Simulation summary

DFT-PBEsol predicts that Ir_4 on Si(111):CH$_3$, one CH$_3$ per outermost Si atom (most favorable adsorption geometry found, cluster unreacted with the surface) (remark: the same calculation in r2SCAN+rVV10 missed its lab check; may include a change of the surface itself; an atom lies within the surface; includes the cost of raising sunken adatoms to the surface; rests on an intact structure that is metastable against reacting with the surface) has a −E$_{form}$ per atom of the adsorbed cluster, relative to isolated adatoms (positive = stable) of -0.39 eV and a ΔE for detaching one adatom to infinite separation on the surface of 1.29 eV.